Calculated properties

- free-standing (001) slab of polar orthorhombic (Pca21) Hf0.5Zr0.5O2 with 6 cation layers, polar axis ∥ c, alternating Hf/Zr planes, 2 × (O → 2 F) per face per 26 Å², +/− faces from as-cut P: HSE06 on r2SCAN+rVV10 geometries (remark: not checked against measurements; the film left that phase as it relaxed, and what it became depends on the search) surface excess energy per unit area, averaged over the top and bottom surfaces and referenced to the crystal and free HF and H2O at 0 K -1.545 J/m2, energy measured from bulk monoclinic (P21/c) and reservoirs of free HF and H2O at 0 K -357.8 meV per cation, vacuum level on the side the polarization points toward minus that on the opposite side 0.00 eV
- free-standing (001) slab of polar orthorhombic (Pca21) ZrO2 with 6 cation layers, c is the polar axis, no adsorbates, in-plane lattice allowed to relax, areas and surface polarity labels refer to the as-cut slab: PBEsol on r2SCAN+rVV10 geometries (remark: not checked against measurements; the film left that phase as it relaxed, and what it became depends on the search) surface excess energy per unit area relative to the parent crystal, averaged over both sides 0.861 J/m2, relative energy with the bulk monoclinic (P21/c) phase set to zero 291.5 meV per cation, vacuum level on the side the polarization points toward minus that on the opposite side 0.01 eV
- substrate-free HfO2 film 3 cation layers thick, cut parallel to the (-101) plane of the monoclinic P21/c crystal, nothing adsorbed on either face: one-shot HSE06 on r2SCAN+rVV10 orbitals and geometries (remark: not checked against measurements; the film left that phase as it relaxed, and what it became depends on the search) surface excess energy per unit area relative to the parent crystal, averaged over both sides 1.289 J/m2, relative energy with the bulk monoclinic (P21/c) phase set to zero 930.1 meV per cation
- free-standing (100) film of 2 cation layers cut from body-centred tetragonal (P42/mnm) AlN, clean slab, indexed to a 5.3 × 5.3 × 3.1 Å bulk cell: r2SCAN on r2SCAN+rVV10 geometries (remark: not checked against measurements; the film left that phase as it relaxed, and what it became depends on the search) surface excess energy per unit area relative to the parent crystal, averaged over both sides 1.448 J/m2, excess energy over wurtzite bulk (P63mc) 801.6 meV per cation, unsigned vacuum potential jump ΔV_vac between opposite faces 0.00 eV